Within transition-state theory on HSE06-D3(BJ)//r2SCAN+rVV10, the etch step (*O)SiF3 + CF3(g) → *O• + SiF3(CF3)(g) (CF3• breaking the last Si-O back bond, from the Si side; once the site has reacted with 2 HF) on α-cristobalite SiO2(101) surface with a coverage of 4.9 F/nm² (computational cell spanning 1.63 nm² in the surface plane) (remark: this method missed its lab check on barriers; a lower path may exist; semilocal DFT tends to lower or remove radicals' barriers; the products lie above the transition state) is found to have a log10 of the rate of crossing the barrier in s⁻¹ (from the gas at 1 Torr, per free site, 25 °C) of -43.2, a log10 of the rate of crossing the barrier in s⁻¹ (from the gas at 1 Torr, per free site, 250 °C) of -23.9 and a log10 of the rate of crossing the barrier in s⁻¹ (from the gas at 1 Torr, per free site, 600 °C) of -13.5.